Computed values

ordered Cs₀.₂Rb₀.₈I (R3̄m) by r²SCAN+rVV10 → distance to the next valence band 0.00 eV
TbTlSe₂ (R3̄m) by r²SCAN+rVV10 → distance to the next valence band 1.01 eV
Ca3Sc2Ge3O12 (Ia-3d) by r2SCAN meta-GGA → distance to the next valence band 0.00 eV
AuSbOS (P21) by r2SCAN meta-GGA → distance to the next valence band 0.22 eV
Pb2MgCl6 (P42/mnm) by r²SCAN+rVV10 → distance to the next valence band 0.10 eV
ZnBi₂S₄ (C2/m) by r2SCAN meta-GGA → distance to the next valence band 0.03 eV
C₁₆H₁₁N₃ (P1̄) by r²SCAN+rVV10 → distance to the next valence band 0.01 eV
PtRb₂C₂ (P3̄m1) by r2SCAN meta-GGA → distance to the next valence band 0.00 eV
AcHTe (P-6m2) by r²SCAN+rVV10 → distance to the next valence band 0.00 eV
PdAgIO₆ (P3̄1c) by r2SCAN meta-GGA → distance to the next valence band 0.00 eV
Zn2(BO3)Br (R-3c) by r2SCAN meta-GGA → distance to the next valence band 0.00 eV
strontium titanium trioxide (Imma) by r2SCAN meta-GGA → distance to the next valence band 0.00 eV
Na2HfBr6 (P-31m) by r²SCAN+rVV10 → distance to the next valence band 0.19 eV
BaN₃Cl (P2₁/m) by r2SCAN meta-GGA → distance to the next valence band 0.00 eV
CuLi₂RbSe₂ (I4/mmm) by r²SCAN+rVV10 → distance to the next valence band 0.00 eV
MoPaGaO₆ (P4₂nm) by r2SCAN meta-GGA → distance to the next valence band 0.31 eV
ZnTl₃K₃F₈ (R3̄m) by r2SCAN meta-GGA → distance to the next valence band 0.00 eV
Al₂MgGeN₄ (I4̄2m) by r2SCAN meta-GGA → distance to the next valence band 0.00 eV
C₈H₁₀Cl₂O₂Ru (P1̄) by r²SCAN+rVV10 → distance to the next valence band 0.12 eV
Cs₂TeBr₂F₄ (I4/mmm) by r²SCAN+rVV10 → distance to the next valence band 1.28 eV
PaThN₃ (Pnma) by r2SCAN meta-GGA → distance to the next valence band 0.17 eV
AuCa₂As (Fm3̄m) by r2SCAN meta-GGA → distance to the next valence band 1.37 eV
ordered Mg₀.₇₅Hg₀.₂₅O (Cmmm) by r2SCAN meta-GGA → distance to the next valence band 0.18 eV
C18H26N6O10 (P-1) by r²SCAN+rVV10 → distance to the next valence band 0.00 eV